- Ta3Ti2C5 (C2/m, no. 12), -1.5% uniaxial strain along [010]: DFT (r2SCAN) volume 10.7 Å3/atom
- PbSrHfNbO6 (F-43m, no. 216), -0.5% biaxial strain in the (001) plane: DFT-PBEsol volume 13.3 Å3/atom